Simulation summary

K4Hf5O12 in P-3m1 / r2SCAN / self-trapped electron level depth 1.25 eV / self-trapping energy of the electron polaron 0.39 eV
Sc$_{5}$SbTe$_{4}$(01-12) slab in R-3m, No. 166 / r2SCAN / WF 3.8 eV
Mg2Cu in Fddd, (112) surface / r2SCAN / WF 3.8 eV
W$_{3}$Mo$_{5}$ in Pmm2, No. 25 / r2SCAN / shear modulus μ 139 GPa / E 360 GPa
AgMgInSe$_{3}$ in I-42d, No. 122 / HSE06 / computed VBM–CBM gap 1.7 eV
CoGa7Si8O28 in P1 / r2SCAN / volume 11 A^3/atom
SrAgGe$_{2}$ in Pnma, No. 62, Vac$_{\mathrm{Sr}}^{×}$ center / r2SCAN / vacancy-induced change in total magnetic moment 0.00 Bohr magnetons
La2Te in R-3m, (10-17) surface / r²SCAN+rVV10 / surface energy per unit area 0.8 J/m2